MACE-MPA-0 (machine-learned potential) predicts that a neutral Y vacancy (20-fold site) in YCuAl2 (C2/m) (36-atom cell, from the pure elements) has a formation enthalpy of 3.54 eV.
r²SCAN+SOC gives a neutral Si vacancy in La2Co2Si (R-3m) (35-atom cell, from the pure elements) (remark: doubtful: it includes the strain energy of another functional's geometry) a formation enthalpy of 3.80 eV.
DFT-HSE06 predicts that a neutral palladium-on-gallium antisite defect (Pd_Ga) (site 1 of 3) in Ba2Pt3PdGa4 intermetallic (C222) (30-atom supercell, elemental reference states) (remark: doubtful: it includes the strain energy of another functional's geometry) has a formation enthalpy of 0.47 eV.
DFT-PBEsol gives a neutral lanthanum-on-gold antisite defect (La_Au) in La3Rh7Au2 intermetallic (C2/m) (36-atom supercell, elemental reference states) a formation enthalpy of -0.12 eV.